crystal & space group & method & remark & result \\
\hline
CuMn$_4$FeS$_8$ & F$\bar{4}$3m & MACE-MPA-0 (machine-learned potential) & without LO-TO splitting & highest zone-center phonon frequency 363 cm-1 \\
Pt4GeSi3 & Pm & PBE+rVV10L & doubtful: it includes the strain energy of another functional's geometry & formation energy -0.6 eV/atom \\
In$_2$Ga$_3$AlSb$_6$ & P3m1 & PBEsol & doubtful & elastic constant C44 22.72 GPa; Poisson's ratio (Hill average) 0.313; Vickers hardness (empirical estimate) 3.101 GPa; longitudinal speed of sound in a polycrystal 3.740 km/s; transverse speed of sound in a polycrystal 1.950 km/s; elastic Debye temperature 207.6 K \\
IrPtSi$_2$ & Pmm2 & PET-OMat-S (machine-learned potential) & - & volume 14 Å³/atom \\